Calculated properties

one-shot HSE06 on r²SCAN+rVV10 orbitals and geometries gives an antipolar o-Hf0.5Zr0.5O2 (211) film (Pbca, freestanding, 5 cation layers thick) (indexed on a 10.0 × 5.2 × 5.1 Å cell, Hf and Zr in alternate planes, at +1.5% biaxial strain, bare) (remark: not checked against measurements; it may have no barrier to the lower form; only metastable) a surface energy per unit area (mean of both faces, relative to the equally strained crystal) of 1.26 J/m2 and a ΔE vs. unstrained bulk m-phase (P21/c) of 439.2 meV per cation.
LDA on r²SCAN+rVV10 geometries gives an isolated slab with 6 metal-atom layers built from bulk ferroelectric Pca21 HfO2 in the (010) orientation (polar axis c, with 2 × (O replaced by 2 F) on each face per 26 Å² cell) (remark: not checked against measurements; it may have no barrier to the lower form; only metastable) a surface energy per unit area (mean of both faces, relative to the crystal and free HF and H2O at 0 K) of -1.10 J/m2, an E_rel w.r.t. bulk monoclinic P21/c, HF(g) and H2O(g) at 0 K of -252.8 meV per cation and an abs(E_vac(top face) − E_vac(bottom face)) of 0.00 eV.
LDA on r²SCAN+rVV10 geometries gives a free-standing 6-cation-layer (01-11) slab of hexagonal P-3m1 La2O3 (indexed on a 3.9 × 3.9 × 6.1 Å cell, 2×1 cell, with 8 H2O taken up on each face per 55 Å² cell) (remark: the same calculation in r2SCAN+rVV10 missed its lab check) a surface energy per unit area (mean of both faces, relative to the crystal and free H2O at 0 K) of -2.07 J/m2 and a reaction energy per H2O taken up by the bare film (negative if exothermic) of -1.247 eV.
one-shot HSE06 on r²SCAN+rVV10 orbitals and geometries gives a slab model of the orthorhombic Pbcn ZrO2 (010) surface (free-standing, 6 cation layers) (indexed on a 5.0 × 5.6 × 5.2 Å cell, with 2 H2O taken up on each face per 26 Å² cell) (remark: the same calculation in r2SCAN+rVV10 missed its lab check; the Pbcn crystal isn't quite a minimum; it may have no barrier to the lower form; only metastable) a surface energy per unit area (mean of both faces, relative to the crystal and free H2O at 0 K) of 0.01 J/m2.
one-shot HSE06 on r²SCAN+rVV10 orbitals and geometries gives free-standing GeO2 in the rutile structure (P42/mnm, (100) slab, thickness = 6 cation layers) (2×2 cell, with 3 H2O taken up on each face per 51 Å² cell) (remark: the same calculation in r2SCAN+rVV10 missed its lab check) a surface energy per unit area (mean of both faces, relative to the crystal and free H2O at 0 K) of 0.17 J/m2 and a reaction energy per H2O taken up by the bare film (negative if exothermic) of -0.920 eV.
PBEsol on r²SCAN+rVV10 geometries predicts that an isolated slab of 13 cation layers cleaved from bulk α-Ga2O3 (corundum, R-3c) along the (10-10) plane (indexed on a 5.0 × 5.0 × 13.4 Å cell, bare) (remark: not checked against measurements) has a surface energy per unit area (mean of both faces) of 1.60 J/m2, an energy above bulk β (C2/m) of 282.5 meV per cation, an energy of the parent polymorph referenced to bulk β (C2/m) of 24.7 meV per cation and an abs(E_vac(top face) − E_vac(bottom face)) of 0.00 eV.
LDA on rescaled PBEsol geometries predicts that the crystal surface cut parallel to the (7 11 9) plane of TiN (titanium nitride) in #225 (unreconstructed, vicinal to Ti-ended (111), lowest-energy edge termination in PBEsol at midway chemical potentials, whose least coordinated atom is Ti with 3 neighbours, with 1 more N atom per period than the crystal and its terraces would have) (remark: not checked against measurements) has a surface energy per unit area (chemical potentials midway between the pure elements' limits) of 3.94 J/m2.
r²SCAN+rVV10 predicts that a free-standing (110) film of 4 cation layers cut from rutile (P42/mnm) SnO2 (2×1 cell, with 2 NH3 taken up on each face per 43 Å² cell) (remark: not checked against measurements) has a surface energy per unit area (mean of both faces, relative to the crystal and free NH3 at 0 K) of 0.16 J/m2, an excess energy over bulk rutile (space group P42/mnm) and isolated NH3 at 0 K of 52.4 meV per cation and a reaction energy per NH3 taken up by the bare film (negative if exothermic) of -1.824 eV.